Ti3GeO8 (Cmmm), +2.4% biaxial strain in the (010) plane, other dimensions held | GFN1-xTB (tight binding) | hole mass (harmonic mean over directions) 0.988 m_e | energy relative to the unstrained cell 13.76 meV/atom | mean in-plane stress, positive in tension 9.320 GPa
rhombohedral scandium chloride (ScCl3) (R-3), under biaxial strain of +4.5% in the (0001) plane | PBE+D3(BJ) (remark: doubtful) | hole mass (harmonic mean over directions) 1.354 m_e | energy relative to the unstrained cell 17.55 meV/atom
CaCl2-type calcium bromide (Pnnm) | r2SCAN | hole mass (harmonic mean over directions) 0.984 m_e
tetragonal BiKO6Ti2 (P4/mmm) | r2SCAN (remark: doubtful) | hole mass (harmonic mean over directions) 1.533 m_e
Sr2PbTi3O9 (P4/mmm), at 4 GPa | LAK | hole mass (harmonic mean over directions) 1.465 m_e
orthorhombic ZnSiN2 (Pna21), at 5 GPa | r2SCAN | hole mass (harmonic mean over directions) 1.177 m_e
monoclinic ordered Sn0.5Si0.5O2 (C2), at 2 GPa | PBE+D3(BJ) (remark: doubtful) | hole mass (harmonic mean over directions) 5.243 m_e
rhombohedral AlInO3 (R3c), under uniaxial strain of +1.5% in the [1-100] direction, other dimensions fixed | LDA (remark: doubtful) | hole mass (harmonic mean over directions) 3.102 m_e
Cd2ZnTe3 (I-4m2), -3% uniaxial strain along [001] | LDA | hole mass (harmonic mean over directions) 0.176 m_e | energy relative to the unstrained cell 2.386 meV/atom | uniaxial stress, positive in tension -0.780 GPa
Tl2TeCl6 (Fm-3m), +2% uniaxial strain along [001] | PBEsol | hole mass (harmonic mean over directions) 3.579 m_e
tetragonal CaO6PbSn2 (P4/mmm) | PBEsol (remark: doubtful) | hole mass (harmonic mean over directions) 1.716 m_e
monoclinic Mg5O7Zn2 (C2/m) | r2SCAN | hole mass (harmonic mean over directions) 2.086 m_e
CsNbO3 (Amm2) | PBE (remark: doubtful) | hole mass (harmonic mean over directions) 3.777 m_e
Pb3ZrTi2O9 (Cm), -0.5% biaxial strain in the (001) plane | PBEsol | hole mass (harmonic mean over directions) 0.514 m_e | energy relative to the unstrained cell 0.593 meV/atom | mean in-plane stress, positive in tension -1.112 GPa
monoclinic ordered InGa0.5Al0.5O3 (Cm), under uniaxial strain of +1.6% in the [010] direction, other dimensions fixed | PBE (remark: doubtful) | hole mass (harmonic mean over directions) 4.707 m_e
rhombohedral ordered In0.8Al0.2Sb (R3m) | r2SCAN+D3(BJ) | hole mass (harmonic mean over directions) 0.068 m_e
orthorhombic ordered Sn0.75Ge0.25O2 (Cmmm) | WC | hole mass (harmonic mean over directions) 1.495 m_e
hexagonal rubidium telluride (Rb2Te) (P63/mmc), at 1.5 GPa | PBE | hole mass (harmonic mean over directions) 0.428 m_e
orthorhombic GeHfO8Si2 (Pmmm) | mBJ | hole mass (harmonic mean over directions) 2.362 m_e
trigonal ordered Sc0.5In0.5N (P3m1) | PBEsol (remark: doubtful) | hole mass (harmonic mean over directions) 0.518 m_e
hexagonal ordered W0.25Mo0.75S2 (P-6m2) | LDA | hole mass (harmonic mean over directions) 0.730 m_e
orthorhombic potassium triselenide (K2Se3) (Cmc21), under biaxial strain of -2% in the (010) plane | LDA (remark: doubtful) | hole mass (harmonic mean over directions) 0.515 m_e
orthorhombic InN4Sc2Y (Cmme) | PW91 | hole mass (harmonic mean over directions) 0.362 m_e
BiTeF (P63mc) | LDA | hole mass (harmonic mean over directions) 0.365 m_e
trigonal Pb2STe2Zn (P3m1) | PBE | hole mass (harmonic mean over directions) 0.516 m_e
trigonal Al2BN4Sc (P3m1), lattice fixed to that of GaAl2BN4 | LDA | hole mass (harmonic mean over directions) 0.842 m_e
MgSc2HfO6 (P-3m1) | PBEsol | hole mass (harmonic mean over directions) 5.502 m_e
rhombohedral ordered Mg0.75Zn0.25S (R-3m), at 6 GPa | PBE | hole mass (harmonic mean over directions) 0.949 m_e
tetragonal ordered Ba0.5Ca0.5Hf0.5Ti0.5O3 (I-4) | GLLB-SC (remark: doubtful) | hole mass (harmonic mean over directions) 1.559 m_e
monoclinic GaInO3 (Cm), +3.6% (001) biaxial strain, out-of-plane dimension fixed | PBEsol (remark: doubtful) | hole mass (harmonic mean over directions) 0.685 m_e
monoclinic ordered Na0.5Li0.5IO3 (Pc) | PBE+rVV10L | hole mass (harmonic mean over directions) 1.553 m_e
orthorhombic Hf2KS6Y (Amm2) | PBEsol | hole mass (harmonic mean over directions) 0.812 m_e